DFT results

pristine (001) facet of monoclinic-phase HfO2, ordered monolayer of the thiol C11H24S (R-SH → RS* + H*, R = undecyl, H* on a surface anion), surface density 2.53 molecules per nm², 2 in each cell
functional: r²SCAN+rVV10 on rev-vdW-DF2 geometries
remark: this kind of calculation missed its lab check; such changes were mostly too negative; includes a rearrangement of the surface
ΔΦ (vacuum level shift, no band bending): -0.48 eV

clean Cu(111), ordered monolayer of the amine C6H7N (R-NH2 → RNH2*, R = phenyl), surface density 3.64 molecules per nm², 1 in each cell
functional: rev-vdW-DF2
remark: this kind of calculation missed its lab check; such changes were mostly too negative
work function change upon coating: -1.77 eV

clean Mo(110), ordered monolayer of the sulfonic acid C12H26O3S (R-SO3H → RSO3* + ½ H2, R = dodecyl), surface density 4.77 molecules per nm², 1 in each cell
functional: BEEF-vdW on rev-vdW-DF2 geometries
remark: this kind of calculation missed its lab check; such changes were mostly too negative
work function change upon coating: -2.90 eV

bare W(110), ordered monolayer of the carboxylic acid C7H6O2 (R-COOH → RCOO* + ½ H2, R = phenyl), 4.72 molecules per nm², 2 per cell
functional: optB88-vdW on rev-vdW-DF2 geometries
remark: this kind of calculation missed its lab check; such changes were mostly too negative; noisy by about 0.05 eV
work function change upon coating: -1.98 eV